Crystal  Space group  Functional  Elastic shear modulus [GPa]  Elastic modulus (E) [GPa]
Ti7Fe17Si8  Fm-3m  r2SCAN meta-GGA  161  397
Sc4B4CO  R3m  GGA-PBEsol  161  374
Cs2Au5In8  P3m1  r2SCAN meta-GGA  14  36
Cu2HgSnTe4  I-42m  r2SCAN meta-GGA  21  54